First-principles data

crystal & space group & system & method & remark & result \\
\hline
ordered YPt2In0.5Al0.5 & - & thin film exposing the (10-10) face, ~8 Å thick, outermost Pt replaced by Co & HISS & - & D(E) averaged from about 0.2 eV below to about 0.2 eV above EF 0.421 states/eV per atom; spin polarization near the Fermi level -0.25 %; maximum site-projected spin moment 1.906 μB \\
CaIn2Pd4 & - & thin film exposing the (100) face, thickness t ≈ 8 Å (ordered-cell indices), Pb substitution at the outermost In sites & LDA & doubtful & D(E) averaged from about 0.2 eV below to about 0.2 eV above EF 0.569 states/eV per atom \\
K2AcLaS4 & P2/m & neutral Cu interstitial, 32-atom cell, from the pure elements & optPBE-vdW & doubtful: it includes the strain energy of another functional's geometry & ΔEf 2.36 eV \\
tetragonal PtRhScY & P4mm & - & PBEsol & - & lowest zone-center optical phonon frequency (negative if imaginary) 88.83 1/cm \\